Relaxed structures from a DFT study of N on As's site next to a vacancy of As in GaAs (F-43m)

They can include metastable forms, forms that only their symmetry keeps from distorting, and reference structures, such as a clean host or a free molecule. Many lattices were held, and may come from another functional. Learned potentials proposed many of the starting structures, and made any amorphous part.

A supercell with the defect (30 As, 32 Ga and 1 N atoms, charge +3), relaxed in r2SCAN:
63
Lattice="0 0 -11.3358 11.3362 0 0 0 -11.3362 0" pbc="T T T"
Ga 2.836 -8.473 -11.331
Ga 8.451 -8.45 -11.313
Ga 3.37 -3.371 -11.297
Ga 8.474 -2.836 -11.332
Ga 11.006 -11.006 -11.051
As 4.272 -7.048 -9.97
As 1.485 -4.275 -10.001
As 7.048 -4.272 -9.971
As 4.274 -1.486 -10.002
As 1.458 -9.906 -9.893
As 7.082 -9.93 -9.917
As 9.929 -7.083 -9.916
As 9.906 -1.46 -9.893
Ga 8.481 -11.331 -8.474
Ga 5.68 -8.493 -8.515
Ga 11.331 -8.48 -8.474
Ga 2.876 -5.683 -8.502
Ga 8.493 -5.679 -8.514
Ga 5.683 -2.876 -8.502
Ga 0.067 -2.836 -8.517
Ga 2.835 -0.067 -8.517
As 4.25 -9.941 -7.092
As 9.921 -9.922 -7.085
As 1.438 -7.067 -7.086
As 7.095 -7.095 -7.088
As 4.267 -4.267 -7.071
As 9.941 -4.25 -7.092
As 1.442 -1.443 -7.078
As 7.067 -1.439 -7.087
Ga 2.859 -8.457 -5.66
Ga 8.508 -8.508 -5.676
Ga 5.69 -5.689 -5.664
Ga 8.458 -2.858 -5.66
Ga 2.845 -2.845 -5.668
Ga 0.013 -0.013 -5.714
Ga 0.034 -5.675 -5.648
Ga 5.675 -0.034 -5.65
As 1.385 -9.898 -4.276
As 7.083 -9.929 -4.263
As 9.928 -7.084 -4.263
As 9.9 -1.386 -4.274
As 4.268 -7.025 -4.188
As 1.549 -4.283 -4.161
As 7.025 -4.267 -4.187
As 4.283 -1.549 -4.161
Ga 3.129 -11.062 -3.113
Ga 11.065 -3.127 -3.111
Ga 5.69 -8.493 -2.858
Ga 8.493 -5.69 -2.859
Ga 0.046 -8.428 -2.836
Ga 8.428 -0.047 -2.836
Ga 3.095 -5.51 -2.583
Ga 5.51 -3.094 -2.583
As 9.86 -9.86 -1.479
As 4.292 -9.906 -1.367
As 1.508 -7.034 -1.421
As 7.048 -7.047 -1.438
N 4.335 -4.335 -1.38
As 9.907 -4.292 -1.368
As 7.034 -1.508 -1.42
Ga 5.561 -5.561 -0.171
Ga 0.036 -5.722 -0.008
Ga 5.72 -0.037 -0.008

A supercell with the defect (30 As, 32 Ga and 1 N atoms, charge +3), relaxed in HSE06:
63
Lattice="0 0 -11.3358 11.3362 0 0 0 -11.3362 0" pbc="T T T"
Ga 2.835 -8.471 -11.332
Ga 8.452 -8.451 -11.315
Ga 3.38 -3.379 -11.288
Ga 8.47 -2.835 -11.332
Ga 11.002 -11.002 -11.048
As 4.275 -7.047 -9.973
As 1.489 -4.274 -10
As 7.045 -4.275 -9.973
As 4.274 -1.487 -10
As 1.459 -9.905 -9.893
As 7.085 -9.932 -9.918
As 9.932 -7.084 -9.918
As 9.905 -1.46 -9.893
Ga 8.482 -11.335 -8.472
Ga 5.68 -8.495 -8.516
Ga 11.334 -8.481 -8.472
Ga 2.878 -5.683 -8.502
Ga 8.495 -5.679 -8.515
Ga 5.682 -2.877 -8.502
Ga 0.067 -2.836 -8.516
Ga 2.836 -0.066 -8.516
As 4.25 -9.941 -7.091
As 9.92 -9.92 -7.084
As 1.441 -7.067 -7.088
As 7.094 -7.094 -7.089
As 4.265 -4.265 -7.07
As 9.942 -4.25 -7.091
As 1.44 -1.44 -7.078
As 7.067 -1.441 -7.088
Ga 2.859 -8.456 -5.661
Ga 8.506 -8.507 -5.674
Ga 0.039 -5.675 -5.65
Ga 5.69 -5.689 -5.663
Ga 8.456 -2.859 -5.66
Ga 2.843 -2.842 -5.668
Ga 0.011 -0.011 -5.713
Ga 5.674 -0.039 -5.65
As 1.385 -9.895 -4.277
As 7.081 -9.93 -4.264
As 9.93 -7.082 -4.264
As 9.896 -1.384 -4.276
As 4.266 -7.023 -4.187
As 1.552 -4.285 -4.161
As 7.023 -4.266 -4.186
As 4.285 -1.552 -4.16
Ga 3.133 -11.059 -3.119
Ga 11.057 -3.135 -3.12
Ga 5.689 -8.495 -2.858
Ga 8.494 -5.69 -2.858
Ga 0.047 -8.425 -2.835
Ga 8.425 -0.046 -2.835
Ga 3.101 -5.507 -2.578
Ga 5.507 -3.101 -2.578
As 9.859 -9.859 -1.482
As 4.29 -9.906 -1.366
As 1.508 -7.029 -1.422
As 7.048 -7.049 -1.441
N 4.331 -4.332 -1.377
As 9.905 -4.291 -1.366
As 7.029 -1.509 -1.422
Ga 5.56 -5.562 -0.18
Ga 0.039 -5.719 -0.006
Ga 5.719 -0.038 -0.006

A supercell with the defect (30 As, 32 Ga and 1 N atoms, charge +3), relaxed in PBEsol:
63
Lattice="0 0 -11.3358 11.3362 0 0 0 -11.3362 0" pbc="T T T"
Ga 2.834 -8.472 -11.332
Ga 8.452 -8.452 -11.314
Ga 3.384 -3.384 -11.285
Ga 8.471 -2.835 -11.332
Ga 10.994 -10.995 -11.046
As 4.274 -7.047 -9.973
As 1.489 -4.28 -9.994
As 7.044 -4.274 -9.974
As 4.279 -1.488 -9.995
As 1.46 -9.903 -9.89
As 7.084 -9.931 -9.917
As 9.929 -7.083 -9.916
As 9.903 -1.463 -9.889
Ga 8.484 -11.334 -8.473
Ga 5.679 -8.496 -8.516
Ga 11.333 -8.482 -8.474
Ga 2.881 -5.684 -8.499
Ga 8.494 -5.676 -8.515
Ga 5.683 -2.879 -8.499
Ga 0.07 -2.837 -8.515
Ga 2.836 -0.069 -8.516
As 4.249 -9.941 -7.093
As 9.918 -9.918 -7.086
As 1.44 -7.067 -7.088
As 7.093 -7.093 -7.092
As 4.267 -4.267 -7.068
As 9.941 -4.249 -7.091
As 1.442 -1.441 -7.076
As 7.067 -1.44 -7.088
Ga 2.859 -8.457 -5.659
Ga 8.504 -8.504 -5.678
Ga 5.691 -5.69 -5.663
Ga 8.458 -2.858 -5.658
Ga 2.844 -2.844 -5.666
Ga 0.01 -0.009 -5.716
Ga 0.04 -5.672 -5.648
Ga 5.672 -0.039 -5.649
As 1.381 -9.892 -4.28
As 7.077 -9.924 -4.269
As 9.924 -7.078 -4.268
As 9.893 -1.38 -4.279
As 4.266 -7.022 -4.187
As 1.554 -4.292 -4.162
As 7.022 -4.266 -4.186
As 4.293 -1.555 -4.162
Ga 3.136 -11.056 -3.123
Ga 11.057 -3.135 -3.123
Ga 5.685 -8.495 -2.857
Ga 8.496 -5.685 -2.857
Ga 0.045 -8.42 -2.84
Ga 8.42 -0.044 -2.84
Ga 3.105 -5.506 -2.574
Ga 5.506 -3.105 -2.574
As 9.853 -9.853 -1.488
As 4.294 -9.906 -1.363
As 1.51 -7.03 -1.424
As 7.048 -7.048 -1.441
N 4.337 -4.337 -1.379
As 9.906 -4.293 -1.363
As 7.03 -1.51 -1.425
Ga 5.558 -5.559 -0.179
Ga 0.041 -5.722 -0.005
Ga 5.722 -0.041 -0.005

A supercell with the defect (30 As, 32 Ga and 1 N atoms, charge +3), relaxed in RPBE:
63
Lattice="0 0 -11.3358 11.3362 0 0 0 -11.3362 0" pbc="T T T"
Ga 2.833 -8.472 -11.326
Ga 8.458 -8.457 -11.319
Ga 3.347 -3.348 -11.314
Ga 8.471 -2.835 -11.327
Ga 11.031 -11.032 -11.089
As 4.276 -7.046 -9.97
As 1.476 -4.263 -10.008
As 7.043 -4.276 -9.971
As 4.261 -1.475 -10.009
As 1.465 -9.917 -9.897
As 7.088 -9.933 -9.918
As 9.932 -7.088 -9.917
As 9.917 -1.468 -9.898
Ga 0.001 -8.489 -8.479
Ga 5.676 -8.499 -8.515
Ga 2.874 -5.673 -8.509
Ga 8.498 -5.674 -8.515
Ga 5.672 -2.873 -8.51
Ga 0.07 -2.838 -8.512
Ga 2.838 -0.07 -8.513
Ga 8.491 -0.002 -8.48
As 4.248 -9.945 -7.088
As 9.918 -9.919 -7.087
As 1.441 -7.066 -7.089
As 7.094 -7.095 -7.094
As 4.266 -4.265 -7.069
As 9.945 -4.249 -7.088
As 1.443 -1.443 -7.072
As 7.067 -1.441 -7.09
Ga 2.858 -8.463 -5.654
Ga 8.504 -8.504 -5.675
Ga 5.693 -5.691 -5.665
Ga 8.466 -2.855 -5.654
Ga 2.846 -2.846 -5.663
Ga 0.009 -0.008 -5.717
Ga 0.045 -5.664 -5.642
Ga 5.664 -0.045 -5.643
As 1.375 -9.903 -4.27
As 7.072 -9.926 -4.268
As 9.924 -7.073 -4.268
As 9.905 -1.374 -4.268
As 4.262 -7.023 -4.189
As 7.025 -4.258 -4.189
As 1.558 -4.284 -4.149
As 4.284 -1.559 -4.15
Ga 3.095 -11.093 -3.083
Ga 11.094 -3.095 -3.081
Ga 5.675 -8.501 -2.855
Ga 8.501 -5.674 -2.855
Ga 0.042 -8.419 -2.841
Ga 8.419 -0.043 -2.841
Ga 3.1 -5.509 -2.581
Ga 5.509 -3.1 -2.58
As 9.861 -9.862 -1.498
As 4.282 -9.916 -1.355
As 1.511 -7.033 -1.428
As 7.049 -7.049 -1.442
N 4.329 -4.329 -1.384
As 9.916 -4.283 -1.354
As 7.033 -1.511 -1.428
Ga 5.558 -5.56 -0.174
Ga 0.039 -5.727 -0.006
Ga 5.726 -0.039 -0.007
